DFT results

crystal	space group	method	result
CsTlRuBr6	P312	r2SCAN+rVV10	electron mass (in the ab plane) 13 m_e; electron mass (along c) 3.5 m_e
SrIrO4	C2/c	DFT (r2SCAN)	elastic constant (C11) 95.6 GPa; elastic constant (C12) 59.0 GPa; elastic constant (C13) 50.7 GPa; elastic constant (C22) 156 GPa; elastic constant (C23) 68.5 GPa; elastic constant (C33) 119 GPa